subsurface interstitial N under the Si-terminated TaSi2(10-12) surface, the most weakly bound atom of an adsorbed layer of 9.8 N atoms/nm² (10 per cell), with the others left on the surface, most stable site up to 2.15 Å deep by rev-vdW-DF2 (remark: the layer reconstructs the surface, and other reconstructions may be lower; metastable, as a structure with a displaced host atom lies lower) → vertical position of N above the clean surface's outermost atoms -0.97 Å, distance from the nitrogen atom to its nearest silicon neighbor 1.78 Å, distance from the nitrogen atom to its nearest tantalum neighbor 2.07 Å, distance between N and its nearest N neighbour in the adsorbed layer 2.45 Å, Bader net atomic charge Q(N) -1.97 e
subsurface N interstitial in Ru(10-11), N coverage 10.6 atoms/nm² (7 per cell), most weakly bound atom at its most stable subsurface site within 2.15 Å of the surface, the rest staying adsorbed by rev-vdW-DF2 → vertical position of N above the clean surface's outermost atoms -0.84 Å, distance from the nitrogen atom to its nearest ruthenium neighbor 1.87 Å, distance between N and its nearest N neighbour in the adsorbed layer 3.31 Å, Bader net atomic charge Q(N) -0.94 e